We ran ωB97M-V//ωB97X-D3(BJ) on the gas-phase ligand exchange Ir(acac)(cod) + SiH2Cl2 → Ir(cod)Cl + SiH2ClOC(CH3)(CHC(CH3)(O)) (acac: acetylacetonate, cod: 1,5-cyclooctadiene) (remark: not checked against measurements; the saddle lies below the separated products) and found that its activation enthalpy at 298 K (from separated reactants, singlet path) is 57.1 kJ/mol.